DFT results

hydroxylated monoclinic HfO2(-111), with 2.3 terminal OH and 2.3 bridging OH per nm², surface O atom (bonded to 2 H and Hf; donating an H bond to O; 0.4 Å above the adsorbate-free surface's top heavy atom) beside reacted tBuCOOH (split into C5H9O2 (on Hf) and H (on O)), coverage 0.76 per nm² | PBEsol ΔSCF on r2SCAN+rVV10 geometries (remark: its lab check passed, but had no case like this; other products may be lower) | O 1s XPS binding energy referred to the vacuum level of the surface before adsorption and calibrated to a single measured peak 538.37 eV | binding energy offset of the oxygen 1s photoemission peak from the substrate's own peak 3.03 eV
O interstitial at the asymmetric 70° (10 -6 -4 1)/(8 -6 -2 -9) grain boundary in hcp Ru, position 1 in the MLIP stability order of 137 sites (most stable = 1), coverage of 0.99 solute atoms per nm² | r²SCAN (remark: not checked against measurements) | segregation energy relative to the most stable bulk Ru site (negative = bound) -2.60 eV